CdHg$_{3}$SeS$_{3}$ (R3m) by AM05 (remark: doubtful: it includes the strain energy of another functional's geometry) => alloy formation enthalpy from the P$\bar{4}$3m parent compounds CdHg$_{3}$Se$_{4}$ and CdHg$_{3}$S$_{4}$ 4.207 meV/atom